We ran PBE0-D3(BJ)/SMD//B3LYP-D4 on aqueous-phase scission of the titanium–oxygen bond in Ti(OH)2F-OTi(OH)3 (a molecular model for TiO2) by H2O2 (whose oxygen–oxygen bond stays intact) (1 M etchant, 3 more waters treated explicitly, bond from the metal to the incoming group forms first) (remark: this method missed its lab check; in ωB97M-V/SMD it lies below a neighboring minimum, so is no barrier from that side; includes the metal's uptake of water; the metal may hold too few waters; forms with a further bridge, which can be much lower, were left out) and found that its Gibbs free energy of the third transition state (Ti–O bond formation with 2 H transfers) relative to the separated reactants at 25 °C is -16.7 kJ/mol.
We ran r2SCAN-D4/SMD//B3LYP-D4 on the aqueous cleavage of the Ge-O bond of Ge(OH)3-OSiH3 (a cluster model of SiGe's oxide) by HF2⁻ with NH4⁺ (1 M pre-complexed etchant, +3 explicit H2O, associative route) (remark: this method missed its lab check; the vibrations don't confirm a saddle) and found that its Gibbs free energy of TS3 (Ge-O bond cleavage) relative to the separated reactants at 25 °C is 19.8 kJ/mol.
We ran DLPNO-CCSD(T)/CBS//B3LYP-D4 plus ωB97M-V/SMD solvation on the silicon nitride wet-etch step in which H2O cleaves the Si-N bond of the model cluster Si(NH2)(OH)2-NH2 in aqueous solution (3 additional explicit water molecules, pure water, associative mechanism) (remark: this method missed its lab check; in ωB97M-V/SMD it lies below a neighboring minimum, so is no barrier from that side) and found that its ΔG(TS3, 2 H transfers) vs. separated reactants at 25 °C is 60.3 kJ/mol.
When aqueous-phase Ge–O bond scission by HF + H3O⁺ in the GeO2 model cluster GeCl2(OH)-OGeH3 (1 M pre-complexed etchant, +3 explicit H2O, associative route) is calculated with LC-ωPBE-D3(BJ)/SMD//B3LYP-D4 (remark: this method missed its lab check; no saddle was found, so a constrained structure stands in for it), the Gibbs free energy of TS3 (Ge-O bond cleavage) relative to the separated reactants at 25 °C is 30.9 kJ/mol.
We ran PBE0-D3(BJ)/SMD//B3LYP-D4 on the aqueous cleavage of the Ge-H bond of GeH(GeH3)F-H (a cluster model of germanium) by OH⁻ (3 further explicit waters, etchant at 1 mol/L, associative path) (remark: this method missed its lab check; in ωB97M-V/SMD it lies below a neighboring minimum, so is no barrier from that side) and found that its G(TS3, H transfer) − G(isolated reactants) at 25 °C is 85.9 kJ/mol.
When the aqueous-phase reaction of OH⁻ with SiH2F-SiH3 (Si cluster model) that breaks the Si-Si bond (1 M etchant, 3 more waters treated explicitly, associative channel) is calculated with PBE0-D3(BJ)/SMD//B3LYP-D4 (remark: this method missed its lab check; in ωB97M-V/SMD it lies below a neighboring minimum, so is no barrier from that side), the G(TS3, H transfer) − G(isolated reactants) at 25 °C is -7.3 kJ/mol.
When Si–N bond cleavage by OH⁻ at SiF2-NH in the SiF2NH(SiH2NH)2 ring (silicon nitride cluster model) in aqueous solution (1 M etchant, 3 more waters treated explicitly, associative channel) is calculated with r2SCAN-D4/SMD//B3LYP-D4 (remark: this method missed its lab check; in ωB97M-V/SMD it lies below a neighboring minimum, so is no barrier from that side), the ΔG(TS3, Si–N cleavage + H transfer) vs. separated reactants at 25 °C is -3.7 kJ/mol.
We ran LC-ωPBE-D3(BJ)/SMD//B3LYP-D4 on water-induced Si–O bond scission in aqueous Si(OSiH3)2F-OSiH3 (a molecular model of SiO2) (3 additional explicit water molecules, pure water, associative mechanism) (remark: this method missed its lab check; in ωB97M-V/SMD it lies below a neighboring minimum, so is no barrier from that side) and found that its G(TS3, H transfer) − G(isolated reactants) at 25 °C is 50.3 kJ/mol.